Simulation summary

Formula & Space group & Functional & High-frequency dielectric constant ε$_{∞}$ used in the AMSET calculation \\
\hline
AlCdCuS$_{3}$ & Cm & perturbation theory (r²SCAN) & 6.1 \\